DFT results

Compound, Space group, System, Method, Remark, Result
WSc, "P4/nmm, #129", -, SOGGA, doubtful: it includes the strain energy of another functional's geometry, formation energy 0.1 eV/atom
V₂Ti₃C₅, "C2/m, #12", "neutral C monovacancy (site 2 of 3), periodic cell with 30 atoms", rev-vdW-DF2, -, density of states within about 0.4 eV of the Fermi level 0.324 states/eV per atom
NaLa2TaO6, R3, "neutral La vacancy (site 1 of 2), 30-atom cell", r2SCAN, -, net spin moment of the cell 3 μB
Mo₂V₉ZrSi₄, "P1, #1", two dopants in close proximity, r2SCAN, -, density of states within about 0.4 eV of the Fermi level 1.003 states/eV per atom